Rh5PdCe2B2 in I4/mmm
functional: optPBE-vdW
magnetic moment: 0.11 μB per atom

VZrHfSe6 in R3
functional: vdW-DF
magnetic moment: 0.13 μB per atom